Within r2SCAN meta-GGA, LaThPS3 (space group P21/m) is found to have an atomic volume of 22.6 Å3/atom.